Simulation summary

Calculations on the tungsten interstitial (W_i) in Si (charge +1, spin 1/2, about C3v symmetry, nucleus: Si with 4 Si at 2.35 to 2.36 Å, 6.09 Å from the atom with the most spin, mean of 6 alike) with DD-PBE0 on HSE06 geometries (remark: sensitive to the k-mesh) yield a ∫(ρ↑ − ρ↓) dV over the atom's Voronoi cell of 0.005 electrons. With DD-PBE0 on HSE06 geometries, we obtain for F on O's site next to a vacancy of N in Si2N2O (Cmc21) (charge -1, spin 1/2, about C1 symmetry, nucleus: Si with 1 O at 1.63 Å and 3 N at 1.72 to 1.73 Å, 2.99 Å from the atom with the most spin) a ∫(ρ↑ − ρ↓) dV over the atom's Voronoi cell of 0.012 electrons. Calculations on silicon-site iron (Fe_Si) in α-quartz SiO2 (P3221) (charge +1, spin 3/2, about C2 symmetry, nucleus: Fe with 4 O at 1.69 Å, part of the defect and with the most spin) with r²SCAN on HSE06 geometries yield a ∫(ρ↑ − ρ↓) dV over the atom's Voronoi cell of 2.390 electrons. Calculations on hafnium-site ruthenium (Ru_Hf) in monoclinic HfO2 (P21/c) (charge -1, spin 1/2, about C1 symmetry, nucleus: Ru with 6 O at 1.99 to 2.23 Å, part of the defect and with the most spin) with DD-PBE0 on HSE06 geometries yield a ∫(ρ↑ − ρ↓) dV over the atom's Voronoi cell of 0.860 electrons. With DD-PBE0 on HSE06 geometries, we obtain for the gold interstitial (Au_i) in β-Si3N4 (P63/m) (charge 0, spin 1/2, about C3h symmetry, nucleus: Si with 4 N at 1.73 to 1.74 Å, 3.96 Å from the atom with the most spin, mean of 6 alike) a ∫(ρ↑ − ρ↓) dV over the atom's Voronoi cell of 0.002 electrons. With r²SCAN on HSE06 geometries, we obtain for an oxygen–hafnium divacancy (V_O–V_Hf) in ZrHfO4 (Pc) (polar orthorhombic phase, Hf and Zr in alternate (001) planes, charge -1, spin 1/2, on the O site with 2 Hf and 1 Zr at a mean 2.11 Å, about C1 symmetry, nucleus: Hf with 7 O at 2.06 to 2.25 Å, 3.82 Å from the atom with the most spin) (remark: this charge is never the stable one) a ∫(ρ↑ − ρ↓) dV over the atom's Voronoi cell of 0.003 electrons. Calculations on the hydrogen-hydrogen pair (H_i–H_i) in monoclinic ZrO2 (charge -1, spin 1/2, about C1 symmetry, nucleus: Zr with 7 O at 2.11 to 2.29 Å and 1 H at 2.40 Å, with the most spin) with PBEsol on HSE06 geometries (remark: this charge is never the stable one) yield a ∫(ρ↑ − ρ↓) dV over the atom's Voronoi cell of 0.287 electrons. Calculations on a phosphorus–gallium divacancy (V_P–V_Ga) in GaP (charge -3, spin 1/2, about Cs symmetry, nucleus: P with 4 Ga at 2.36 to 2.37 Å, 6.03 Å from the atom with the most spin, mean of 2 alike) with HSE06 hybrid DFT yield a ∫(ρ↑ − ρ↓) dV over the atom's Voronoi cell of 0.016 electrons, a local s-channel spin population (PAW-sphere projection) of 0.003 electrons and a spin-up minus spin-down p occupation in the atom's PAW sphere of 0.007 electrons. With DD-PBE0 on HSE06 geometries, we obtain for a silicon-site vacancy (V_Si) in 4H-SiC (4H polytype, charge -3, spin 1/2, on the quasi-cubic site of Si, about Cs symmetry, nucleus: Si with 4 C at 1.84 to 1.90 Å, 1.84 Å from the atom with the most spin) a ∫(ρ↑ − ρ↓) dV over the atom's Voronoi cell of 0.013 electrons. Calculations on P on N's site in wurtzite GaN (P63mc) (charge +1, spin 1/2, about C1 symmetry, nucleus: P with 4 Ga at 2.23 to 2.29 Å, part of the defect and with the most spin) with r²SCAN on HSE06 geometries yield a ∫(ρ↑ − ρ↓) dV over the atom's Voronoi cell of 0.239 electrons. Calculations on the iron interstitial (Fe_i) in sapphire (Al2O3) (charge +1, spin 3/2, about Ci symmetry, nucleus: Al with 6 O at 1.84 to 1.97 Å, 3.68 Å from the atom with the most spin, mean of 2 alike) with HSE06 hybrid DFT yield a ∫(ρ↑ − ρ↓) dV over the atom's Voronoi cell of 0.002 electrons and a spin-up minus spin-down p occupation in the atom's PAW sphere of 0.001 electrons. With DD-PBE0 on HSE06 geometries, we obtain for titanium-site iron (Fe_Ti) in rutile TiO2 (P42/mnm) (charge 0, spin 2, about D2h symmetry, nucleus: Ti with 6 O at 1.93 to 1.99 Å, 2.9 Å from the atom with the most spin, mean of 2 alike) a ∫(ρ↑ − ρ↓) dV over the atom's Voronoi cell of 0.014 electrons. With r²SCAN on HSE06 geometries, we obtain for silicon-site copper (Cu_Si) in zinc-blende SiGe (an ordered alloy, charge 0, spin 1/2, about Cs symmetry, nucleus: Cu with 4 Ge at 2.33 to 2.39 Å, part of the defect, 2.39 Å from the atom with the most spin) (remark: not the lowest state that a search found; not HSE06's ground state; probably depends on the cell's size; a mean over unlike nuclei or directions; sensitive to the k-mesh) a ∫(ρ↑ − ρ↓) dV over the atom's Voronoi cell of 0.159 electrons. Calculations on Al on Sn's site in rutile SnO2 (P42/mnm) (charge 0, spin 1/2, about C2v symmetry, nucleus: Sn with 6 O at 2.06 to 2.09 Å, 4.86 Å from the atom with the most spin, mean of 4 alike) with DD-PBE0 on HSE06 geometries yield a ∫(ρ↑ − ρ↓) dV over the atom's Voronoi cell of 0.000 electrons.